DFT results

When the band of the symmetric Si-O stretch of O bonded to C and Si (mixed with the skeletal bend at Si bonded to C and three O; one mode per cell) at the reacting site after the step O-H* + Si(nPr)(OMe)3 → O-Si(nPr)(OMe)2* + MeOH on low-cristobalite SiO$_2$(101) (single-silanol coverage: 4.9 nm⁻²) (cell area 1.6 nm²) is calculated with r2SCAN+rVV10 (remark: the product may have lower forms), the share of the named motion in the band is 41 %.

We ran r2SCAN+rVV10 on the band of the bend of OH bonded to two Hf (the 3rd highest in wavenumber of 4 such; 2 modes per cell) at the reacting site before the step O-H* + (O)2HfCl2* → (O)3HfCl* + HCl (earlier: HfCl4 binds at O-H and loses Cl as HCl, then the grafted group loses Cl as HCl to another O-H; one surface proton had also moved) on hydroxylated (001) surface of monoclinic HfO$_2$ with 7.6 bridging OH groups per nm² (cell area 1.1 nm²) and found that its share of the named motion in the band is 74 %.

We ran r2SCAN+rVV10 on the band of the skeletal bend at CH bonded to two C, Ir and Pt (the higher in wavenumber of 2 such; one mode per cell) at the reacting site after the step Pt(MeCp)Me3 → C9H15Pt* + H* (Pt(MeCp)Me3 dissociates at a C-H bond of the ring's methyl) on clean Ir(111) (cell area 1.0 nm²) (remark: the product may have lower forms) and found that its share of the named motion in the band is 21 %.

When the band of the umbrella of CH3 bonded to C (mixed with the wag of CH2 bonded to C and N; 7 modes per cell) at the reacting site after the step Si-H* + Hf(NEt2)4 → Si-Hf(NEt2)3* + HNEt2 on H-passivated Si(100)-2×1 surface made up of H–Si–Si–H dimers (cell area 1.2 nm²) is calculated with r2SCAN+rVV10 (remark: the product may have lower forms), the share of the named motion in the band is 64 %.